DFT results

Compound; Case; Method; Remark; Result
oxidation of the Si-Si bond in the silicon cluster model SiH(SiH3)(OH)-SiH3 by aqueous H2O2/NH3; multi-step oxidation pathway, 3 extra explicit waters, 1 mol L⁻¹ pre-associated etchant; ωB97M-V/SMD//B3LYP-D4; "this method missed its lab check; the change with temperature is unreliable"; "ΔG‡(80 °C, largest rise from reactants or any earlier minimum) 59.5 kJ mol⁻¹; log10 of the pseudo-first-order Eyring rate constant per bond in s⁻¹ at 80 °C and 1 mol/L preassociated etchant 4.1"
Si–H oxidation in SiH(SiH3)2–H (Si model cluster) by HO2⁻(aq); 4 more waters included explicitly, 1 mol dm⁻³ etchant, oxidation proceeds stepwise; ωB97M-V/SMD//B3LYP-D4; "this method missed its lab check; the change with temperature is unreliable"; "ΔG‡(80 °C, largest rise from reactants or any earlier minimum) 92.2 kJ mol⁻¹; log10 of the pseudo-first-order Eyring rate constant per bond in s⁻¹ at 80 °C and 1 mol/L etchant -0.8"